Crystal & Symmetry & System & Method & Calculated bandgap energy [eV] \\
\hline
intermetallic WCu$_5$ & P$\bar{6}$2m, No. 189 & constrained to the WRu$_5$ lattice & DFT-PBEsol & 0.00 \\